r²SCAN gives a Sn-on-C substitution (Sn_{C}) in orthorhombic C1 N4 Si2 (Aea2) a QTAIM charge of the Sn atom with the defect in the +2 charge state of 1.98 e, a QTAIM charge of the Sn atom with the defect in the 0 charge state of 1.76 e, a QTAIM charge of the Sn atom with the defect in the -1 charge state of 1.36 e and a QTAIM charge of the Sn atom with the defect in the -2 charge state of 1.11 e. r²SCAN+rVV10 gives a top Sn atom (originally bonded to 5 O and 1 F) carrying 3 SCH3 (the surface has 3 F fewer) on rutile-structured SnO₂(110) after surface fluorination to 9.3 F/nm² (in-plane supercell area: 1.29 nm2) (remark: a state may be metastable; sensitive to the slab's thickness) a Bader partial charge on the tin atom of 1.88 e, a total ligand charge by Bader partitioning of -0.75 e, an outward displacement Δz of the tin atom of 2.00 Å, a shortest Sn–surface bond length of 2.11 Å and a number of surface bonds retained by the Sn atom of 2. r²SCAN+rVV10 predicts that a top Sn atom (originally bonded to 6 F) carrying 3 acnac (the surface has 3 F fewer; acnac = 4-iminopent-2-en-2-olate) on (001) facet of SnF₄ (in-plane supercell area: 1.65 nm2) (remark: a state may be metastable) has a Bader partial charge on the tin atom of 2.54 e, a total ligand charge by Bader partitioning of -1.24 e, an outward displacement Δz of the tin atom of 2.86 Å, a shortest Sn–surface bond length of 2.11 Å and a number of surface bonds retained by the Sn atom of 1. r²SCAN predicts that a Sn-on-As substitution (Sn_{As}) in cubic Al8 As7 Sb1 (F4̄3m) (ordered alloy, 24g site, CN = 4 (Al), mean bond 2.47 Å) (remark: this charge state isn't settled) has a QTAIM charge of the Sn atom with the defect in the +1 charge state of -1.45 e.